Simulation summary

Cu11Sb3 (Amm2) | DFT (r2SCAN) | volumetric mass density: 9.03 g/cm^3 | energy relative to competing phases: 86 meV/atom | cohesive energy: 3.52 eV/atom | DOS at E_F: 0.21 per eV per atom
As3Cu2ScTi (R3m), (01-15) surface plane | DFT (r2SCAN) | surface formation energy: 0.61 J/m2
NbGaSi (Cmcm) | hybrid DFT (HSE06) | calculated E_gap: 0.00 eV
pyrochlore NbO3Tl | DFT (r2SCAN) | atomic volume: 15.2 Å3/atom
CsGaSe2 (C2/m) | r2SCAN+rVV10 | smallest splitting between the lowest and next conduction bands near the conduction band minimum: 0.54 eV | electron effective mass in the lightest direction: 0.42 m_e | maximum directional electron effective mass: 1.74 m_e | energy separation between the CBM and the opposite-spin conduction band edge: 0.00 eV | vertical energy gap from the conduction band edge to the next band up: 0.69 eV | minimum VB1–VB2 splitting over states near the VBM: 0.06 eV
InGa2Te3 (C2/m) | r2SCAN+rVV10 | energy relative to competing phases: 33 meV/atom
AgCs2NbTe4 (Fddd), neutral missing Ag atom (v_Ag) | r2SCAN+rVV10 | M_tot(with vacancy) − M_tot(pristine): 0.00 Bohr magnetons
Pd3TiZn2 (P2/m) | DFT (r2SCAN) | bulk modulus: 159 GPa
Cs2SnTe4 (C2/c) | r2SCAN+rVV10 | volumetric mass density: 4.59 g/cm^3 | cohesive energy: 2.87 eV/atom; vs experiment: Cs2SnTe4 (orthorhombic): density 5.04 g/cm³ (single crystal, calculated from lattice parameters, X-ray)
Al2MgSe4 (R-3m) | optB86b-vdW | net magnetization: 0.00 Bohr magnetons per atom
FIn16S16Se7 (Pm) | HSEsol | atomic volume: 29.9 Å3/atom
Li2Ni3O6 (C2/m) | DFT (r2SCAN) | net magnetization: 0.00 Bohr magnetons per atom